TaVO4 in #65, biaxially strained by +1.6% in the (001) plane
functional: MACE-MPA-0 (machine-learned potential)
mean atomic volume: 11.8 Å³ per atom